Crystal & Method & E$_{rel}$ (start = 0) [eV] \\
\hline
Si: silicon with 2 B added and 3 Si removed, in charge state −1, structure 38d388 & PBEsol & -0.30 \\